CuHg2GaS4 (Cm), (11-1) surface by DFT-r2SCAN -> surface energy 0.2 J/m2